Computed values

HSE06 gives Ga2BP3 (P3m1, #156) ((0001) in-plane biaxial strain of -2.25%, no out-of-plane cell relaxation) a calculated energy gap of 1.4 eV.
MACE-MPA-0 (machine-learned potential) predicts that Ti3Te (Pm-3m, #221) has a cell volume per atom of 17 Å³ per atom.
PET-MAD-S 1.6 (machine-learned potential) predicts that NbRuCo2 (P4/mmm) (+3% shear strain between [001] and [110]) (remark: without LO-TO splitting) has a top zone-centre optical mode of 258 cm^-1.
PBEsol predicts that Hf4PdIn (P2/m, #10) has a cell volume per atom of 20 Å³ per atom.
PBEsol gives TaIr2B4 (Immm) (on the lattice of TaCo2B4) (remark: without LO-TO splitting) a top zone-centre optical mode of 968 cm^-1.
WC predicts that Cd6Te5Se (Cm, #8) has a calculated energy gap of 0.4 eV.
HSE06 predicts that TaIn3 (I4/mmm) (remark: without LO-TO splitting) has a top zone-centre optical mode of 166 cm^-1.
r²SCAN predicts that GaAl3P2As2 (Pmm2) (at 1.5 GPa) (remark: without LO-TO splitting) has a top zone-centre optical mode of 456 cm^-1.
r²SCAN+D3(BJ) predicts that Ti3InN2 (P6_3/mmc, #194) has an E_form of -1.5 eV atom⁻¹.
PBEsol gives LaZn3Ga (I4mm, #107) a minimum optical phonon frequency ω_min at the Γ point (imaginary modes negative) of 67.50 cm^-1, a phonon-limited in-plane resistivity ρ_ab at 300 K of 17.21 μΩ cm, an e-ph resistivity at 300 K (I ∥ c) of 17.32 μΩ cm, a dimensionless electron–phonon coupling λ_el-ph of 0.386 and a mean free path l_e of conduction electrons at 300 K of 8.562 nm.
HSE06 gives MgHf2C (P6_3/mmc, #194) a density of states within about 0.2 eV of the Fermi energy of 0.426 states/eV per atom.
PBEsol gives Ba4Sc4AsP3 (I4mm) an E_form of -1.0 eV atom⁻¹.
HSE06 gives SrHfN2 (R-3m, #166) (in the CaHfN2 lattice) a calculated energy gap of 1.1 eV.
PBEsol predicts that Sc2In2AlN5 (C2/m, #12) has a cell volume per atom of 11 Å³ per atom.
HISS predicts that TaNb2IrNi2 (I4/mmm, #139) has a cell volume per atom of 15 Å³ per atom.
WC gives LiScPtSi (F-43m, #216) a bulk modulus B of 131 GPa.
r²SCAN gives Ir2B3 (P6_3/mmc, #194) a unit-cell parameter a of 3.119 Å, a lattice constant c of 12.13 Å, a mass density of 13.55 g/cm³ and a mean nearest-neighbor separation of 2.128 Å.
SG4 gives LiSr2AgO4 (P4/mmm, #123) an elastic stiffness constant C33 of 163.2 GPa, an elastic stiffness constant C44 of 38.24 GPa, a ν_H of 0.271, an isotropic aggregate V_P of 5.454 km s⁻¹, an isotropic aggregate V_S of 3.056 km s⁻¹ and a θ_D from elastic constants of 423.4 K.
TM gives CsTl2I3 (P-3m1, #164) a cell volume per atom of 46 Å³ per atom.
rev-vdW-DF2 predicts that HfZrCu2 (P4mm) has a cell volume per atom of 17 Å³ per atom.
PBEsol gives Na2Ga2O2SSe (Pm) (-2% biaxial strain in the (001) plane) a total energy per atom referenced to zero strain of 4.451 meV/atom and a mean in-plane stress σ_∥ (positive = tensile) of -1.901 GPa.
PBEsol gives Cu3Ge (P63/mmc) a density of states within about 0.2 eV of the Fermi energy of 0.262 states/eV per atom and a total energy with respect to the Pm-3m structure of -17.44 meV/atom.
r²SCAN+D3(BJ) gives As4Se3 (R-3m) an E_form of -0.1 eV atom⁻¹.
HSEsol predicts that Sr2Zn4AlGaGe2 (Amm2) has a density of states within about 0.4 eV of the Fermi energy of 0.192 states/eV per atom, a frequency of the highest optical mode at Γ in the computed cell of 333.0 cm^-1 and a ΔE_mix vs. I4mm SrZn2GaGe and I4mm SrZn2AlGe of 1.568 meV/atom.